Q: What does r²SCAN give for tetragonal molybdenum disilicide (MoSi₂) (I4/mmm) (C11b structure, in shear on (013) along [100], other stresses relaxed)?
A: The shear stress (true) at 1.4% applied shear strain is 2.93 GPa, the shear stress (true) at 3.5% applied shear strain is 7.28 GPa, the shear stress (true) at 7% applied shear strain is 14.2 GPa, the shear stress (true) at 10.5% applied shear strain is 20.5 GPa, the shear stress (true) at 14% applied shear strain is 25.8 GPa and the shear stress (true) at 17.5% applied shear strain is 29.4 GPa.